First-principles data

When BiLi5F8 [C2/m] is calculated with WC, the volume is 12 Å³/atom.

We ran r²SCAN+rVV10 on Cu5Nb [F-43m] (at 6 GPa) and found that its electronic density of states near the Fermi level (within about 0.2 eV) is 0.443 states/eV per atom.